According to PBEsol, the InScO₃ (112̄0) surface [P6₃/mmc] (5.1 Å film) has an electron affinity χ of 3.39 eV.
At the r2SCAN+D3(BJ) level, a freestanding sheet of TiMo₂S₆ [Cm] (2 layers) shows an electron affinity χ of 6.10 eV.
According to HSE06, the ordered HgSe₀.₅Te₀.₅ (1 1 0) surface [Pmn2₁] (12.0 Å film) has an electron affinity χ of 4.05 eV.
At the HSE06 level, the Al₅PAsSb₃ (0 1 0) surface [Imm2] (6.3 Å film) shows an electron affinity χ of 4.85 eV.
At the HSE06 level, the LaFe₂AlO₆ (1 0 0) surface [Imm2] (11.1 Å film) shows an electron affinity χ of 4.14 eV.
At the MS-PBEl level, the Ba₂SiO₂S₂ (0 1 0) surface [P2₁/m] (9.1 Å film) shows an electron affinity χ of 1.73 eV.
At the LDA level, the (101) surface of RbIF [I4/mmm] (8.1 Å film) shows an electron affinity χ of 3.09 eV.
At the HSE06+D3 level, a sheet of InGa5TeSe5 [Cm] (1 layer) (remark: doubtful) shows an electron affinity χ of 3.58 eV.
According to rVV10, a freestanding sheet of YZnPS [R3̄m] (2 layers) has an electron affinity χ of 5.33 eV.
At the r2SCAN level, the (100) surface of NiSb2O6 [P42/mnm] (7.0 Å film) shows an electron affinity χ of 6.25 eV.
According to r2SCAN+D4, a freestanding sheet of Ga₂Se₅ [C2/m] (2 layers) has an electron affinity χ of 3.89 eV.
At the r2SCAN+rVV10 level, the NaMgCuF₆ (112̄0) surface [P312] (5.1 Å film) (remark: doubtful: the run may have ended in a false, metastable or unconverged electronic or spin state) shows an electron affinity χ of 7.66 eV.
According to HSEsol, the Pb₃Sn₂Se₂Te₃ (112̄0) surface [R3m] (6.6 Å film) has an electron affinity χ of 3.93 eV.
According to HSE06, a neutral O vacancy (V_O) (site 5 of 6) in a sheet of HBiSe₂O₆ (30-atom cell) (remark: doubtful) has an electron affinity χ of 2.21 eV.
At the r2SCAN level, the FeNb₂O₆ (0 1 0) surface [C2/m] (5.6 Å film) shows an electron affinity χ of 3.13 eV.
According to PBEsol, the YbBr₂ (0 1 0) surface [Pbca] (13.5 Å film) has an electron affinity χ of 3.80 eV.
According to rMS-RPBEl, the YbZn₂As₂ (112̄0) surface [P3̄m1] (8.3 Å film) (remark: 4f levels left out) has an electron affinity χ of 2.98 eV.
According to optB86b-vdW, a freestanding sheet of SnZnTe₂ [P6₃mc] (2 layers) (remark: doubtful) has an electron affinity χ of 5.39 eV.
At the r2SCAN+D3(BJ) level, a freestanding sheet of ScSb₃Se₄Te₂ [Pm] (1 layer) (remark: doubtful) shows an electron affinity χ of 3.67 eV.
According to r2SCAN, the half-Heusler ZrNiGe (1 1 0) surface (8.2 Å film) has an electron affinity χ of 3.72 eV.
At the HSE06 level, Sb substituting for P (site 2 of 5) in a sheet of AsP5 (1 in 25) (remark: doubtful) shows an electron affinity χ of 3.84 eV.
According to HSE12s, a freestanding sheet of VPt₃S₂Se₆ [Pm] (1 layer) has an electron affinity χ of 5.04 eV.
At the r2SCAN level, the CdIn₄Sb₄S (112̄0) surface [R3m] (4.5 Å film) shows an electron affinity χ of 3.64 eV.
According to HSE06, a slab cut parallel to the (100) plane of HgTlCl (about 9 Å thick (on the ordered crystal's own axes), with F for the outermost Cl) has an electron affinity χ of 3.28 eV.